Simulation summary

Formula	Symmetry	Method	Distance to the next valence band [eV]
luzonite-type In0.75Ga0.25As	P-43m, No. 215	r²SCAN+rVV10	0.00
Sr2Pb	Pnma, No. 62	DFT-r2SCAN	0.17
C10H8Br4N2Pt	Pc, No. 7	r²SCAN+rVV10	0.02
Sr2CeN2Cl2	I4/mmm, No. 139	DFT-r2SCAN	0.00
khibinskite (K2ZrSi2O7)	-	DFT-r2SCAN	0.00
SnH6C2OSF2	P-1, No. 2	r²SCAN+rVV10	0.11
YVPt2Sn2	Pmn21, No. 31	DFT-r2SCAN	0.02
AuPS4	P-1, No. 2	r²SCAN+rVV10	0.57
Li4Tm3ScSe8	R-3m, No. 166	DFT-r2SCAN	0.00
Ca2InGaO5	Cmc21, No. 36	DFT-r2SCAN	0.07
NaPm(SO4)2	P21/m	DFT-r2SCAN	0.00
CaPdPt2O6	Cmmm, No. 65	DFT-r2SCAN	0.31